Computed values

crystal, space group, case, method, remark, dipole moment per step-edge period μ_step (positive for a work function decrease) [D]
Co, P6_3/mmc, "[-12-10] step on the (10-10) surface, monolayer-high step on the unreconstructed (30-31) vicinal surface, 11.9 Å wide terraces with closely spaced top two planes, edge termination second lowest in PBEsol energy, with 6-fold coordinated Co as its least coordinated atom", PBEsol, such dipoles came out smaller than the few measured ones, 0.224